{"compound": "NaAg2Sb", "space_group": "I-42d", "method": "r²SCAN+rVV10", "formation energy from the elements [eV atom⁻¹]": 0.1}
{"compound": "BaNi2P4", "space_group": "Cmce", "method": "r2SCAN", "formation energy from the elements [eV atom⁻¹]": -0.7}
{"compound": "rhombohedral CdAl4TcS8", "space_group": "#160", "method": "r²SCAN+rVV10", "formation energy from the elements [eV atom⁻¹]": -1.0}
{"compound": "monoclinic Ag7Tl3Te4", "space_group": "#6", "method": "PBE", "formation energy from the elements [eV atom⁻¹]": -0.1}
{"compound": "hexagonal ordered Zr0.5Ti0.5", "space_group": "#187", "method": "r2SCAN", "formation energy from the elements [eV atom⁻¹]": 0.1}
{"compound": "monoclinic Ca4Cu3Zn5", "space_group": "#6", "method": "r2SCAN", "formation energy from the elements [eV atom⁻¹]": -0.2}
{"compound": "trigonal NaLi2F3", "space_group": "#164", "method": "r2SCAN", "formation energy from the elements [eV atom⁻¹]": -3.1}
{"compound": "cubic CsMn2F6", "space_group": "#227", "method": "r2SCAN", "formation energy from the elements [eV atom⁻¹]": -3.0}
{"compound": "monoclinic CrReO4", "space_group": "#12", "method": "r²SCAN+rVV10", "formation energy from the elements [eV atom⁻¹]": -2.1}
{"compound": "monoclinic Ra2SrMoO6", "space_group": "#4", "method": "r2SCAN", "formation energy from the elements [eV atom⁻¹]": -2.7}
{"compound": "hexagonal DyAuIn", "space_group": "#189", "method": "PBE", "formation energy from the elements [eV atom⁻¹]": -0.8}
{"compound": "cubic (NH4)2NaInF6", "space_group": "#225", "method": "r2SCAN", "formation energy from the elements [eV atom⁻¹]": -1.6}
{"compound": "rhombohedral Sm2Zn7Sb7", "space_group": "#160", "method": "r2SCAN", "formation energy from the elements [eV atom⁻¹]": -0.4}
{"compound": "tetragonal Cu2GaSe2Br", "space_group": "#119", "method": "r²SCAN+rVV10", "formation energy from the elements [eV atom⁻¹]": -0.5}
{"compound": "triclinic RbLiAg3Cl5", "space_group": "#1", "method": "HSE06", "formation energy from the elements [eV atom⁻¹]": -1.2}
{"compound": "orthorhombic HfFeGe", "space_group": "#62", "method": "r2SCAN", "formation energy from the elements [eV atom⁻¹]": -0.6}
{"compound": "monoclinic CoFeO(PO4)", "space_group": "#15", "method": "r²SCAN+U", "formation energy from the elements [eV atom⁻¹]": -2.0}
{"compound": "HfI2Cl", "space_group": "Amm2", "method": "HSE06", "formation energy from the elements [eV atom⁻¹]": -1.3}
{"compound": "TlC4F", "space_group": "P1", "method": "r²SCAN+rVV10", "formation energy from the elements [eV atom⁻¹]": -0.6}
{"compound": "rhombohedral TlTaF6", "space_group": "#148", "method": "r2SCAN", "formation energy from the elements [eV atom⁻¹]": -3.2}
{"compound": "LiAlTiO4", "space_group": "Pmc21", "method": "r²SCAN+rVV10", "formation energy from the elements [eV atom⁻¹]": -3.1}
{"compound": "orthorhombic KPbF3", "space_group": "#36", "method": "PBE0", "formation energy from the elements [eV atom⁻¹]": -2.5}
{"compound": "H3Cl3O2", "space_group": "Cm", "method": "r²SCAN+D4", "formation energy from the elements [eV atom⁻¹]": -0.6}
{"compound": "CaCdF4", "space_group": "P4/mmm", "method": "r2SCAN", "formation energy from the elements [eV atom⁻¹]": -3.4}
{"compound": "monoclinic Na3Mn2SbO6", "space_group": "#12", "method": "PBE", "formation energy from the elements [eV atom⁻¹]": -1.5}
{"compound": "MgNb3S6", "space_group": "R-3", "method": "r2SCAN", "formation energy from the elements [eV atom⁻¹]": -1.3}
{"compound": "cubic PdBi", "space_group": "#198", "method": "PBE", "formation energy from the elements [eV atom⁻¹]": -0.2}
{"compound": "W2Be3B", "space_group": "P63/mmc", "method": "PBE", "formation energy from the elements [eV atom⁻¹]": -0.2}
{"compound": "hexagonal ordered Ga0.5Al0.5Te", "space_group": "#187", "method": "r²SCAN+D4", "formation energy from the elements [eV atom⁻¹]": -0.4}
{"compound": "monoclinic CuSe3S6", "space_group": "#5", "method": "PBE", "formation energy from the elements [eV atom⁻¹]": 0.0}
{"compound": "orthorhombic EuGa2", "space_group": "#74", "method": "r2SCAN", "formation energy from the elements [eV atom⁻¹]": -0.6}
{"compound": "cubic CoRu2O4", "space_group": "#227", "method": "r²SCAN+U", "formation energy from the elements [eV atom⁻¹]": -1.1}